Calculated properties

Crystal & Symmetry & System & Functional & Remark & Result \\
\hline
a-In-Zn-O (cation ratio In:Zn = 2:1) & - & In atom (bonded to 5 O; 3.02 Å from the defect) at interstitial H (charge -1; as H on metal; nearest metals Zn at 1.7 Å, In at 2.1 Å, In at 3.0 Å, Zn at 3.3 Å and In at 3.9 Å) & r2SCAN meta-GGA & not checked against measurements; a learned potential made the glass; usually not the lowest form at this charge; without the cell's charged background, about 0.2 eV higher per unit of positive charge; with the core hole its sign may differ & initial-state In 1s binding-energy shift (relative to its element's mean in the defect-free film) 0.03 eV; initial-state In 1s binding-energy shift (relative to the same atom without the defect) 0.07 eV \\
reaction Ru(acac)2(CO)2* + H* → Ru(acac)(CO)2* + Hacac* on Ru(10-15) precovered with 8.9 H per nm² & - & 1.69 nm² cell, Hacac: acetylacetone (enol), acac: acetylacetonate & RPBE//rev-vdW-DF2 & DFT didn't follow the whole path & activation barrier from the separately adsorbed reactants 1.37 eV \\
ordered Hf0.5Zr0.5O2 & Pc & vacancy-Si pair (VO–SiHf), polar orthorhombic phase, Hf and Zr in alternate (001) planes, charge +1, spin 1/2, on the O site with 2 Hf and 2 Zr at a mean 2.19 Å, about C1 symmetry, nucleus: O with 2 Zr at 2.05 to 2.10 Å and 1 Hf at 2.14 Å, 5.09 Å from the atom with the most spin & r2SCAN on HSE06 geometries & this charge is never the stable one & quadrupole coupling eQVzz/h of ¹⁷O 1.66 MHz; net spin on the atom (in its Voronoi cell) 0.014 electrons \\
Mo3Al & Pm-3n & P trapped at a vacancy of Al, P next to 12 Mo & r2SCAN+rVV10 on rescaled r2SCAN geometries & not checked against measurements & binding energy of interstitial P to the vacancy (positive if they attract, without zero-point energy) 8.15 eV; binding energy of interstitial P to the vacancy (positive if they attract, with zero-point energy from r2SCAN) 8.19 eV \\
missing Si atom near the SiO2/4H-SiC(1-100) interface & - & depth 1.0 Å on the 4H-SiC side of interface 1, 3C+1O coordination & r2SCAN meta-GGA & one site in one model; the defect moves or rebonds away from this site; includes a wider rearrangement of the stack; the same calculation in HSE06 missed its lab check & transition level above valence band of 4H-SiC (+2/+1) 0.66 eV; transition level above valence band of 4H-SiC (+1/0) 1.15 eV; transition level above valence band of 4H-SiC (0/-1) 1.81 eV \\
adsorbate-free Cu(111) & - & C atom (bonded to 3 H and Al; one of 2 alike) of intact adsorbed AlMe2(OiPr), at a coverage of 0.67/nm² & r2SCAN+rVV10 & - & shortest bond length C-H 1.09 Å; longest bond length C-H 1.10 Å; bond length C-Al 1.97 Å; height above the adsorbate-free surface's top heavy atom 3.1 Å \\
an adlayer of atomic I on Al/Cu-terminated θ-CuAl2(101) & - & 1.41 nm² cell & rev-vdW-DF2 & - & work function (0.7 per nm²) 4.63 eV; mean Bader charge per adsorbate (0.7 per nm²) -0.58 e; work function (2.1 per nm²) 4.63 eV; mean Bader charge per adsorbate (2.1 per nm²) -0.57 e; work function (3.6 per nm²) 4.61 eV; mean Bader charge per adsorbate (3.6 per nm²) -0.56 e \\
aqueous Ga-As scission with H3PO4 as the etching species (Ga(OH)2(H2O)-AsH2 cluster for GaAs) & - & 6 additional explicit water molecules, 1 M etchant, pathway in which the metal first binds the incoming group & ωB97M-V/SMD//B3LYP-D4 & this method missed its lab check; in ωB97M-V/SMD it lies below a neighboring minimum, so is no barrier from that side; the vibrations don't confirm a saddle; includes the metal's uptake of water; the metal may hold too few waters & Gibbs energy of the third transition state relative to the separated reactants (Ga-As breaks, 25 °C) -7.6 kJ/mol \\
an O vacancy near the interface of amorphous HfO2 on amorphous SiO2 & - & 1.3 Å into the amorphous HfO2 from interface 2, total charge +1, reaction: H in the O vacancy → the vacancy + H on a nearby anion & r2SCAN + transition-state theory with a kT/h prefactor & one path at one site in one model; not checked against measurements & log10 of the zero-point-corrected forward rate per second (at 125 °C) -23.9; log10 of the zero-point-corrected forward rate per second (at 400 °C) -8.6 \\
N5 Ta4 & I4/m & Ga in solid solution, rich limits from the elemental reference phases or the onset of spontaneous vacancy formation, neglecting secondary compound phases & optB86b-vdW on r2SCAN geometries & not checked against measurements; this route is in doubt & equilibrium activation energy of diffusion as an interstitial, from its most stable site (Ta-rich) 4.43 eV; equilibrium activation energy of diffusion as an interstitial, from its most stable site (N-rich) 6.22 eV \\
Ti in place of Ga at the 180° domain wall on (21-30) in wurtzite GaN & - & an IDB* with a kink every 2½ cells, whose step moves those kinks, charge +1, one defect per 87 Å² of wall & r2SCAN on r2SCAN+rVV10 geometries & not checked against measurements & barrier for the same area of wall without the defect 1.135 eV \\
Si–As bond rupture of SiF3–AsH2, a Si:As cluster model, by water-solvated OH⁻ & - & extra explicit waters: 3, etchant: 1 M, mechanism: associative & PBE0-D3(BJ)/SMD//B3LYP-D4 & this method missed its lab check & Gibbs energy barrier at 25 °C (largest rise from the reactants or any minimum reached first) 42.7 kJ/mol; log10 of the Eyring rate per bond in s⁻¹ (25 °C, 1 mol/L of etchant) 5.3 \\
Al(CH3CH(CH2)CH3)Br2 adsorbed at the Al termination of D0₂₃ ZrAl3(110) & - & - & optB88-vdW//rev-vdW-DF2 & the same calculation in rev-vdW-DF2 missed its lab check & adsorption energy (negative if bound) -2.20 eV; formation energy (against Al(s), HBr(g), CH4(g) and H2(g)) -2.05 eV \\
added Ni atom in a-Y2Si2O7 & - & EF at midgap & r2SCAN+rVV10 on r2SCAN geometries & not checked against measurements; a learned potential made the glass & most stable charge state 1 e \\
reactant complex for gas-phase abstraction from RhH(PF3)4 by atomic chlorine to give Rh(PF3)4 and HCl & - & multiplicity: doublet & ωB97X-D3(BJ) & - & Rh-H distance (bond that the reaction breaks) 1.58 Å; Rh-H Mayer bond order (bond that the reaction breaks) 0.79; Cl-H distance (bond that the reaction forms) 3.34 Å; Cl-H Mayer bond order (bond that the reaction forms) 0.00 \\
the reaction MoCp2* → Mo(cyclo[CCHCHCHCH])(Cp)* + H* on Mo/Si-terminated tetragonal MoSi2(110) & - & - & optB88-vdW//rev-vdW-DF2 & this method puts whole depositions too far uphill; an adsorbate's ring lies on the surface, and has nearly left its metal & reaction energy (each species adsorbed separately) -0.20 eV \\